DFT results

gaseous YCl2(NMe2) was studied in PBE0-D3(BJ), where its Y-Cl distance (centre to ligand) equals 2.469 Å, its Y-N distance (centre to ligand) equals 2.090 Å, its intrinsic atomic orbital charge on the central Y equals 1.29 e and its Bader charge on the central Y equals 2.11 e.